First-principles data

| formula | space group | system | functional | electron affinity [eV] |
|---|---|---|---|---|
| Hf1 Se6 Sn2 | - | free-standing 2D crystal | DFT-HSE06 | 5.59 |
| Ga5 N2 P2 Sb1 | R3m | (11-20) facet, 7.3 Å thin film | DFT-PBEsol | 4.33 |
| K2UO4 (potassium uranate) | I4/mmm | (001) facet, 19.8 Å thin film | MGGAC | 2.19 |
| Al2 In3 P1 Sb4 | R3m | (11-20) facet, 6.6 Å thin film | PBEsol+D3 | 4.48 |